According to LDA, a neutral germanium self-interstitial in GeSi2 (P-3m1, No. 164) (in-plane biaxial strain of -1.2%, (0001) orientation (pseudocubic {111}), 54-atom simulation cell, Ge-rich growth conditions) (remark: doubtful: it includes the strain energy of another functional's geometry) has a ΔEf of 3.43 eV.

According to B3LYP, a neutral In vacancy in InAlP2 (P3m1) (36-atom cell) (remark: doubtful) has a total spin magnetic moment of the cell of 1 Bohr magnetons.

According to r²SCAN+D3(BJ), a (11-20)-oriented ZnInAlO4 surface (R3m, No. 160) (thickness t = 6.6 Å) has an ionization potential (IP) of 6.45 eV.

At the PBE+D3(BJ) level, Ba2SrPbF4Cl2I2 (Pm, No. 6) shows a ΔH_mix relative to BaSrF2ClI (Pm) and BaPbF2ClI (Pm) of -6.863 meV atom⁻¹.

According to PBE, HfTaNbN3 (Cm, No. 8) has a mean Hf–neighbor distance (6 nearest neighbors) of 2.247 Å.

At the r²SCAN+rVV10 level, GeBiSbTe4 (R3m, No. 160) (remark: doubtful: the gap is so narrow that the bands may be inverted) shows a harmonic mean of the directional hole effective masses of 0.340 m_e.

At the MACE-MPA-0 (machine-learned potential) level, a neutral Mg vacancy in MgZnO2 (P3m1) (under -4.5% of biaxial strain in the (0001) plane, 36-atom cell, from the pure elements) shows a ΔEf of 6.51 eV.

According to PBE, a neutral vacant scandium site in ScAlN2 (P3m1, No. 156) (36 atoms per supercell) has a total spin magnetic moment of the cell of 1 Bohr magnetons and a largest atomic spin magnetic moment of 0.496 Bohr magnetons.

According to optB88-vdW, HfTiO4 (I-4m2) (remark: doubtful: the cell and its end members may not have kept one structure) has a ΔH_mix relative to TiO2 (I41/amd) and HfO2 (I41/amd) of 26.46 meV atom⁻¹.

In experiments on GaP (cubic, F-43m), the formation enthalpy is -102 kJ/mol. At the PBE level, gallium phosphide (GaP) (R-3m, No. 166) shows an enthalpy of formation of -0.30 eV per atom.

At the PBEsol level, NaBa2O6Cl (Fm-3m, No. 225) shows an arithmetic mean of the Voigt and Reuss shear moduli of 54.29 GPa, an E_VRH of 136.6 GPa, a single-crystal elastic constant C11 of 158.4 GPa, a single-crystal elastic constant C12 of 62.15 GPa, a single-crystal elastic constant C44 of 58.84 GPa and a frequency of the highest optical mode at Γ in the computed cell of 628.5 cm-1.

At the r2SCAN level, a (010) slab of silver aluminate (AgAlO2) (Pna21, No. 33) (thickness t = 10.3 Å) shows an electron affinity χ of 4.86 eV.

According to PBE, TiGeSi (F222, No. 22) has an enthalpy of formation of -0.46 eV per atom.

Measurements on bulk ZnGeN2 (Pna21) find a band gap of 3.2 eV. According to PBE, the (11-20) surface of ZnGeN2 (R3m) (4.8 Å film) has a calculated band gap of 0.53 eV.

At the PET-OMAD-S (machine-learned potential) level, Ga2AlPAs2 (P3m1, No. 156) shows an enthalpy of formation of -0.39 eV per atom.

At the PBEsol level, N substituting for O (site 1 of 3) in HfGe3O8 (Cmmm) (12.5% N) shows a total spin magnetic moment of the cell of 1 Bohr magnetons and a largest atomic spin magnetic moment of 0.659 Bohr magnetons.

According to PBEsol, a (110)-oriented Heusler VCo2Al surface (thickness t = 4.0 Å) has a vacuum work function of 4.74 eV.

At the PBEsol level, a (110) thin film of RhPd (~8 Å slab cut parallel to {100} of the cubic parent structure, with Fe occupying the outermost Pd sites) shows a density of states within about 0.2 eV of the Fermi energy of 1.370 states/eV per atom, a spin polarization around the Fermi energy of 17.08 % and a largest atomic spin magnetic moment of 3.108 Bohr magnetons.

According to r2SCAN, ScTaPb3Ge (C2, No. 5) (remark: doubtful: it includes the strain energy of another functional's geometry) has a ΔH_mix relative to ScTaGe4 (F222) and ScTaPb4 (F222) of 78.65 meV atom⁻¹.

According to PBE+D3, a sheet of CuSe (Pmmn) (4 layers) has a density of states within about 0.2 eV of the Fermi energy of 0.439 states/eV per atom.

According to rSCAN, the (11-20) surface of CuPt-ordered InGaP2 (R3m) (4.0 Å film) (remark: doubtful: it includes the strain energy of another functional's geometry) has a surface energy γ of 0.58 J/m2.

According to LDA, a 2D sheet of orpiment (arsenic trisulfide) (P21/c, No. 14) (1 monolayer) has an ionization potential (IP) of 6.08 eV.

At the LDA level, a 2D sheet of SnPtS4 (P2/m, No. 10) (2-layer-thick film) shows an electron affinity χ of 5.14 eV.

According to r2SCAN, AuInSn (C2/m, No. 12) has a mean atomic volume of 23.9 Å³ per atom.